Simulation summary

At the r2SCAN+rVV10 level, cubic Cs2SrCaCl6 in Fm-3m shows a cell volume per atom of 33.1 Å³/atom.

At the r²SCAN level, orthorhombic Ba2PoO4 in Cmce shows a ΔE_f of -2.20 eV atom⁻¹.

At the r2SCAN+U level, orthorhombic Fr9Mn2O2F9 in Cmcm shows a calculated minimum vertical gap between the valence and conduction bands of 1.35 eV.

At the r2SCAN+rVV10 level, Ba5Pb3 in I4/mcm shows a density of 6.15 g/cc, an energy relative to the most stable decomposition products of 26 meV atom⁻¹, an atomisation energy per atom of 3.29 eV atom⁻¹ and a N(E_F) of 0.25 per eV per atom.